Computed values

r2SCAN+rVV10 with HSE06 band edges gives ScAlN$_2$ (010) [wurtzite (10-10)] with a magnesium bromide (0001) overlayer a valence offset (film less substrate) of -3.91 eV and a conduction offset (film less substrate) of -2.66 eV.
r2SCAN+rVV10 with HSE06 band edges predicts that disilicon dinitride oxide (110) with a zinc oxide (10-10) overlayer has a valence offset (film less substrate) of 0.434 eV and a conduction offset (film less substrate) of -3.70 eV.
r2SCAN+rVV10 gives potassium triselenide (100) on top of NaHoS$_2$ (0001), coincidence cell 2 a work of separation of 0.228 J/m², a shortest distance across of 2.85 Å and an interface dipole of 1.08 eV.
r2SCAN+rVV10 gives TaMoN (001) on top of TbNiSb (110), coincidence cell 3 (remark: this method failed a lab check: work of separation) a work of separation of 1.43 J/m².